DFT results

## Ti2WMoS2Se6 (Pmm2)
r²SCAN results
density of states N(E) averaged over approximately EF ± 0.4 eV: 0.484 states/eV per atom

## Sc6Pd4AlIn (I4/mmm)
r2SCAN+rVV10 results
density of states N(E) averaged over approximately EF ± 0.4 eV: 0.625 states/eV per atom

## ZnZrHfN (#12)
DFT-LDA results
density of states N(E) averaged over approximately EF ± 0.4 eV: 0.443 states/eV per atom

## Ir6TiHfSc4 (#12)
r²SCAN results
density of states N(E) averaged over approximately EF ± 0.4 eV: 0.442 states/eV per atom

## Pt6TaMg (#65)
HSE results
density of states N(E) averaged over approximately EF ± 0.4 eV: 0.610 states/eV per atom
GH: 95.22 GPa
Hill-averaged Young's modulus: 252.3 GPa
max. Γ phonon freq. (computed cell): 273.6 1/cm
mixing energy relative to TaPt3 and MgPt3 in the I4/mmm structure: 4.432 meV per atom
Hill-averaged Poisson ratio: 0.325

## ordered Cd0.25Hg0.75O (#221)
r2SCAN+SOC results
density of states N(E) averaged over approximately EF ± 0.4 eV: 0.266 states/eV per atom

## Al3Au6Nb2Ta (#65)
HSEsol results
density of states N(E) averaged over approximately EF ± 0.4 eV: 0.383 states/eV per atom

## Zn4Hf4BiSb3 (I4mm)
r²SCAN results
density of states N(E) averaged over approximately EF ± 0.4 eV: 0.363 states/eV per atom
max. Γ phonon freq. (computed cell): 185.9 1/cm
mixing energy relative to ZnHfBi and ZnHfSb in the P4/nmm structure: 4.408 meV per atom